{"compound": "amorphous In-Ga-O with In:Ga = 1:2", "system": "Ga atom (neighbours O at 1.81, 1.87, 1.92, 2.08 and 2.08 Å; nearest metal In at 3.06 Å; 2.73 Å from the defect) at interstitial H (charge +1; as a hydroxyl; nearest metals In at 2.5 Å, In at 2.5 Å, In at 2.7 Å, Ga at 2.7 Å and Ga at 2.7 Å)", "method": "LAK on r²SCAN geometries", "remark": "such values missed their lab check; a learned potential made the glass", "⁷¹Ga C_Q [MHz]": 21.7, "asymmetry parameter η of the electric field gradient tensor": 0.86}
{"compound": "amorphous In-Ga oxide (In:Ga = 2:1)", "system": "Ga atom (bonded to 5 O; to 4 O without the defect; 3.25 Å from the defect) at an O vacancy (charge +2; the missing O was bonded to 2 In and 1 Ga; nearest metals Ga at 2.0 Å, In at 2.3 Å, In at 2.5 Å, Ga at 2.7 Å and In at 3.0 Å)", "method": "r²SCAN", "remark": "such values missed their lab check; a learned potential made the glass; the sign means little, as η is near 1", "⁷¹Ga C_Q [MHz]": -21.5, "asymmetry parameter η of the electric field gradient tensor": 0.98}
{"compound": "Ga2O3 with an amorphous structure", "system": "Ga atom (with a share of the trapped electrons; neighbours O at 1.87, 1.96 and 1.98 Å; nearest metal Ga at 2.68 Å; 1.61 Å from the defect) at an O vacancy (charge 0; the missing O was bonded to 3 Ga; nearest metals Ga at 1.6 Å, Ga at 1.8 Å, Ga at 2.1 Å, Ga at 3.1 Å and Ga at 3.3 Å)", "method": "HSE06 on r²SCAN geometries", "remark": "such values missed their lab check; a learned potential made the glass", "⁷¹Ga C_Q [MHz]": -21.6, "asymmetry parameter η of the electric field gradient tensor": 0.55}
{"compound": "amorphous Ga-Zn-O with Ga:Zn = 5:1", "system": "Ga atom (bonded to 4 O; 3.88 Å from the defect) at interstitial H (charge -1; as a hydroxyl; nearest metals Ga at 2.3 Å, Zn at 2.4 Å, Ga at 2.6 Å, Ga at 3.1 Å and Zn at 3.2 Å)", "method": "r²SCAN", "remark": "such values missed their lab check; a learned potential made the glass; metals trap two of the electrons", "⁷¹Ga C_Q [MHz]": 16.1, "asymmetry parameter η of the electric field gradient tensor": 0.32}
{"compound": "amorphous Ga-Zn-O with Ga:Zn = 2:1", "system": "Ga atom (with a share of the trapped electrons; neighbours O at 1.85, 1.92 and 2.05 Å; nearest metal Zn at 2.43 Å; 1.71 Å from the defect) at an O vacancy (charge 0; the missing O was bonded to 2 Ga and 1 Zn; nearest metals Ga at 1.7 Å, Zn at 1.7 Å, Ga at 2.4 Å, Ga at 3.2 Å and Ga at 3.5 Å)", "method": "r²SCAN", "remark": "such values missed their lab check; a learned potential made the glass", "⁷¹Ga C_Q [MHz]": 29.8, "asymmetry parameter η of the electric field gradient tensor": 0.72}
{"compound": "a-In–Ga–Zn–O with cation ratio In:Ga:Zn = 1:4:1", "system": "Ga atom (bonded to 4 O; 3.18 Å from the defect) at an O vacancy holding two H (charge 0; as two H on metals; the missing O was bonded to 3 Ga; nearest metals Ga at 2.1 Å, Ga at 2.3 Å, Ga at 2.9 Å, Zn at 3.0 Å and Ga at 3.2 Å)", "method": "r²SCAN", "remark": "such values missed their lab check; a learned potential made the glass; includes a lasting rearrangement of the glass", "⁷¹Ga C_Q [MHz]": 32.2, "asymmetry parameter η of the electric field gradient tensor": 0.79}
{"compound": "a-In–Ga–Zn–O with cation ratio In:Ga:Zn = 2:3:1", "system": "Ga atom (bonded to 4 O at 1.83 to 1.86 Å) (the 3rd highest in coupling of 3 such), defect-free quenched configuration #7", "method": "r²SCAN", "remark": "such values missed their lab check; a learned potential made the glass", "⁷¹Ga C_Q [MHz]": -7.4, "asymmetry parameter η of the electric field gradient tensor": 0.71}
{"compound": "a-In–Ga–Zn–O with cation ratio In:Ga:Zn = 3:2:1", "system": "Ga atom (bonded to 4 O at 1.82 to 1.88 Å), defect-free quenched configuration #8", "method": "HSE06 on r²SCAN geometries", "remark": "such values missed their lab check; a learned potential made the glass; the sign means little, as η is near 1", "⁷¹Ga C_Q [MHz]": 15.3}
{"compound": "amorphous In-Ga-O with In:Ga = 1:5", "system": "Ga atom (bonded to 4 O; 3.56 Å from the defect) at interstitial H (charge +1; as a hydroxyl; nearest metals Ga at 2.4 Å, Ga at 2.5 Å, Ga at 2.6 Å, Ga at 2.8 Å and Ga at 3.1 Å)", "method": "HSE06 on r²SCAN geometries", "remark": "such values missed their lab check; a learned potential made the glass; includes a lasting rearrangement of the glass", "⁷¹Ga C_Q [MHz]": 15.7}
{"compound": "amorphous In-Ga-Zn oxide (In:Ga:Zn = 2:1:3)", "system": "Ga atom (bonded to 4 O at 1.81 to 1.88 Å), defect-free, quenched sample 4", "method": "r²SCAN", "remark": "such values missed their lab check; a learned potential made the glass", "⁷¹Ga C_Q [MHz]": 16.9, "asymmetry parameter η of the electric field gradient tensor": 0.87}
{"compound": "amorphous In-Ga oxide (In:Ga = 3:1)", "system": "Ga atom (bonded to 4 O; 3.69 Å from the defect) at interstitial H (charge -1; as H on metal; nearest metals In at 1.7 Å, In at 2.1 Å, In at 2.9 Å, Ga at 3.0 Å and In at 3.6 Å)", "method": "r²SCAN", "remark": "such values missed their lab check; a learned potential made the glass; usually not the lowest form at this charge; includes a lasting rearrangement of the glass", "⁷¹Ga C_Q [MHz]": -20.7, "asymmetry parameter η of the electric field gradient tensor": 0.42}
{"compound": "a-In–Ga–Zn–O with cation ratio In:Ga:Zn = 1:2:1", "system": "Ga atom (bonded to 4 O; 3.06 Å from the defect) at an O vacancy (charge 0; the missing O was bonded to 2 Ga and 1 Zn; nearest metals Ga at 1.6 Å, Ga at 1.9 Å, Zn at 2.6 Å, Ga at 3.0 Å and Ga at 3.1 Å)", "method": "r²SCAN", "remark": "such values missed their lab check; a learned potential made the glass", "⁷¹Ga C_Q [MHz]": 8.8, "asymmetry parameter η of the electric field gradient tensor": 0.60}